DFT results

Calculations on the neutral Sb vacancy in Al3AsSb2 (space group Cm, no. 8) (pure-element reservoirs, 30-atom supercell) with r²SCAN (remark: doubtful: it includes the strain energy of another functional's geometry) yield a ΔEf of 3.8 eV.
Calculations on pyrite-type platinum diphosphide (space group Pa-3, no. 205) with GGA-PBEsol yield a calculated E_gap of 1.2 eV.
Calculations on a D03 Fe3Ga(110) slab (slab thickness = 4.0 Å) with GGA-PBEsol yield a WF of 4.7 eV.
Calculations on a Sc2TaNbO8(010) slab (space group Cmmm, no. 65) (slab thickness = 10.4 Å) with GGA-PBE yield a surface formation energy of 0.4 J m⁻².
With GGA-PBEsol, we obtain for a sheet of W2ReMoO8 (remark: doubtful) a mean density of states in a window of roughly ±0.4 eV centred on EF of 0.281 states/eV per atom.
Calculations on In2Ga2S3Se (space group Pm, no. 6) with HSEsol yield a calculated largest gap near EF of 2.392 eV and a calculated energy of the lowest unoccupied state relative to the highest occupied state of 2.392 eV.
Calculations on the (111) surface of Zr3Al (space group Pm-3m) (5.1 Å film) with GGA-PBE yield a surface formation energy of 1.7 J m⁻².
Calculations on CdI2-type FeBr2 (space group P-3m1) with r²SCAN+rVV10 yield a mean density of states in a window of roughly ±0.2 eV centred on EF of 0.820 states/eV per atom, an average Fermi velocity of 1.583 10⁵ m/s, a spin polarization ratio near the Fermi energy of -100 % and a maximum site-projected spin moment of 3.573 μB. Experiment gives it an ordered moment of 4.2 μB (for Fe, 4.2 K).
Calculations on a neutral Cu vacancy in chalcopyrite CuGaSe2 (space group I-42d) (32-atom cell) with GGA-PBEsol yield a mean outward NN displacement Δr around the defect of -0.131 Å and a greatest distance moved by any host atom of 0.136 Å.
With GGA-PBE, we obtain for a barium manganese arsenide(101) slab (space group I4/mmm, no. 139) (slab thickness = 11.2 Å) (remark: not the ground state) an avg. NN distance rNN of 2.570 Å, a distance between the top and bottom atomic planes of the slab of 10.22 Å and a shortest interatomic contact of 2.348 Å.
Calculations on TaMnGe4 (space group C2/m, no. 12) with PET-OMat-S (machine-learned potential) yield a lowest q = 0 optical phonon frequency ν_opt (minus sign if imaginary) of 120.0 cm⁻¹.
Calculations on Ba2ZrTiO6 (space group P4mm, no. 99) with r²SCAN yield an effective mass of electrons of 0.68 m_0.
With rev-vdW-DF2, we obtain for a sheet of HfZr3Se8 (space group P-3m1, no. 164) (number of layers: 3) an ionization potential of 5.7 eV.
With GGA-PBE, we obtain for Si3Ge5 (space group P3m1) an a-axis lattice constant of 3.986 Å and a c-axis lattice parameter of 13.07 Å.
With r²SCAN+D3(BJ), we obtain for AuCuO4F2 (space group C2, no. 5) an effective mass of electrons of 0.97 m_0.
With PBE+D3(BJ), we obtain for Mo2SSe2Te (space group P21/m) a formation energy per atom of -0.6 eV atom⁻¹.
Calculations on Fe on the Mo site (site 1 of 2) in W2Mo2S3Se5 (space group P3m1, no. 156) (site fraction 1/6) with LDA (remark: doubtful: it includes the strain energy of another functional's geometry) yield a substitutional energy of 2.6 eV.
With GGA-PBEsol, we obtain for a neutral N interstitial in NbVN2 (space group Pmm2) (32-atom cell) a greatest distance moved by any host atom of 0.630 Å.
With revPBE, we obtain for Rh3CuPd2 (space group P-62m, no. 189) a magnetization M of 0.3 μB/atom.
Calculations on As substituting for S in cinnabar (HgS) (space group P3221) (1 in 12) with r²SCAN yield an a-axis lattice constant of 4.296 Å, a c-axis lattice parameter of 9.655 Å, a ⟨dNN⟩ (dopant site, 2-fold coordination) of 2.500 Å and a volume change per atom of 0.667 %.
With GGA-PBEsol, we obtain for a neutral Ti-on-Ga antisite in L10 TiGa (space group P4/mmm) (32-atom cell) a mean density of states in a window of roughly ±0.4 eV centred on EF of 0.826 states/eV per atom.
With LDA, we obtain for B on the Al site in Al2Cu (space group Immm, no. 71) (site fraction 1/18) (remark: doubtful: it includes the strain energy of another functional's geometry) a substitutional energy of 1.2 eV.
Calculations on In2AlGaO6 (space group R3, no. 146) with HSE06 (remark: doubtful: it includes the strain energy of another functional's geometry) yield a formation energy referenced to the R3c phases of InAlO3 and InGaO3 of 3.451 meV per atom.
Calculations on AgSbSeTe (space group P3m1) with MACE-MPA-0 (machine-learned potential) yield an atomic volume of 27 Å³/atom.
Calculations on the (100) surface of CdZnO2 (space group Pmn21) (5.1 Å film) with HSE06@PBE yield an electron affinity χ of 4.6 eV.
Calculations on a chalcopyrite copper indium telluride(110) slab (slab thickness = 8.7 Å) with HSE06 yield an ionization potential of 5.2 eV.
With r²SCAN, we obtain for an YCN(010) slab (space group C2/m, no. 12) (slab thickness = 5.6 Å) an avg. NN distance rNN of 1.665 Å, a distance between the top and bottom atomic planes of the slab of 4.137 Å and a shortest interatomic contact of 1.253 Å.
With PBE+D3(BJ), we obtain for a sheet of Ga2SeS (space group P-3m1) (1 layer) a cleavage energy Ecl of 0.3 J m⁻².
With GGA-PBEsol, we obtain for Mg on the Al site (site 2 of 2) in lanthanum aluminate (space group Cmcm, no. 63) (site fraction 1/6) a total spin magnetic moment of the cell of 1 μB and a maximum site-projected spin moment of 0.147 μB.
Calculations on a neutral N vacancy in willemite-II Si3N4 (space group I-43d) (28-atom cell) with rSCAN yield a total spin magnetic moment of the cell of 1 μB and a maximum site-projected spin moment of 0.111 μB.
Calculations on w-aluminum nitride with GGA-PBEsol (remark: doubtful: it includes the strain energy of another functional's geometry) yield a formation energy per atom of -1.5 eV atom⁻¹. In experiments on AlN (P63mc), the formation enthalpy is -318 kJ/mol (hexagonal, 298 K).
With GGA-PBEsol, we obtain for Nb3V3As2 (space group R32, no. 155) a ρ_calc of 8.227 g/cc, an avg. NN distance rNN of 2.508 Å, an a-axis lattice constant of 6.929 Å, a c-axis lattice parameter of 8.467 Å, an average distance between V and its 14 nearest neighbours of 2.841 Å and an average distance between Nb and its 14 nearest neighbours of 2.849 Å.